Simulation summary

[BEEF-vdW on rescaled rev-vdW-DF2 geometries] stepped Mo(321) with one Mo atom at a depth of 2.3 Å replaced by Ta (remark: the same calculation in rev-vdW-DF2 missed its lab check on pure metals): substitutional energy of Ta at the Mo site (μ_Ta and μ_Mo from the pure solids) = -0.52 eV, E_segr from a like site at 4.0 Å depth to this site (negative if exothermic) = -0.02 eV